Computed values

According to DFT (PBEsol), ordered Mg0.5Hg0.5Te (space group P3m1, No. 156) (remark: doubtful: the gap is so narrow that the bands may be inverted) has a hole effective mass (harmonic mean over directions) of 0.109 m_0.

According to SevenNet-0 (machine-learned potential), FeMnB2 (space group Pmc21, No. 26) has a formation energy per atom of -0.4 eV/atom.

At the HSE06@PBE level, an isolated sheet of GaS (parallel bilayer, S-on-Ga stacking) shows a CBM depth below vacuum of 3.6 eV.

At the DFT-LDA level, In2NAs (space group P3m1) shows a density of states within about 0.4 eV of the Fermi energy of 0.176 states/eV per atom.